Calculated properties

cyclo[C(C(C)(CH$_2$))CCHC(CH$_2$)CHCH] adsorbate on the (10$\bar{1}$5) surface of ruthenium was studied in optB88-vdW//rev-vdW-DF2 (remark: the same calculation in rev-vdW-DF2 missed its lab check), where its formation energy relative to CH$_4$(g) and H$_2$(g) equals 7.96 eV.
Within HISS, O interstitial defect in amorphous InGaZnO$_4$, cooling rate = 3 K/ps (E$_F$ = E$_c$, μ = ½E(O$_2$), O_a–O_b peroxo species when q = 0, r(O_a–Zn) = 2.05 Å, r(O_a–In) = 2.24, 2.26 Å, r(O_b–In) = 2.13, 2.17 Å) (remark: a learned potential made the glass; not checked against measurements, and a related check on crystals missed; one site in one model) is found to have an E^f (q = 0) of 0.86 eV.
F occupying the oxygen site in amorphous 1:4:1 In-Ga-Zn oxide (O site, pre-defect bonds to Ga of 1.83/1.92/2.15 Å, E$_F$ = E$_C$, vs. ½F$_2$ and ½O$_2$) was studied in HSE06 (relaxed in HSE06) (remark: a learned potential made the glass; not checked against measurements; one site in one model), where its E^f (q = +1) equals -0.13 eV and its E^f (q = -1) equals 0.57 eV.
Within hybrid DFT (HSE06), N occupying the oxygen site in amorphous 2:2:1 In-Ga-Zn oxide (O site originally coordinated by two Ga (1.82, 1.86 Å) and one Zn (1.95 Å), Fermi level at the CBM, referenced to ½N$_2$ and ½O$_2$) (remark: a learned potential made the glass; not checked against measurements, and a related check on crystals missed; one site in one model) is found to have an E^f (q = +1) of 5.41 eV and an E^f (q = -1) of 4.35 eV.